DFT results

Ga4TeSe3 (space group P3m1)
functional: PBE+D3
directional harmonic mean hole mass ⟨1/m_h*⟩⁻¹: 0.179 m_0

orthorhombic Cd2SeSO8 (space group Amm2), +1.6% biaxial strain in the (001) plane
functional: GLLB-SC
directional harmonic mean hole mass ⟨1/m_h*⟩⁻¹: 2.043 m_0

orthorhombic SnHf3O8 (space group Cmmm)
functional: DFT-PBEsol
remark: doubtful
directional harmonic mean hole mass ⟨1/m_h*⟩⁻¹: 0.849 m_0

rhombohedral ZrAl2BaO6 (space group R32)
functional: RPBE
directional harmonic mean hole mass ⟨1/m_h*⟩⁻¹: 1.087 m_0

15R-SiC (space group R3m), -1.2% biaxial strain in the (0001) plane
functional: DFT (LDA)
directional harmonic mean hole mass ⟨1/m_h*⟩⁻¹: 0.753 m_0
measured: unstrained SiC (4H, P63mc): hole mass = 1 m_e (300 K)

orthorhombic Ti2SrBaO6 (space group Pmm2)
functional: DFT (LDA)
directional harmonic mean hole mass ⟨1/m_h*⟩⁻¹: 1.180 m_0

trigonal Al4TeSe2S (space group P3m1)
functional: PBE+D3(BJ)
directional harmonic mean hole mass ⟨1/m_h*⟩⁻¹: 0.311 m_0

Pt2TiS2Se4, nanosheet, +1% uniaxial strain along a shortest lattice vector
functional: DFT-r2SCAN
directional harmonic mean hole mass ⟨1/m_h*⟩⁻¹: 0.371 m_0
elastic strain energy: 0.838 meV per atom
2D uniaxial stress σ (positive in tension): 0.790 N/m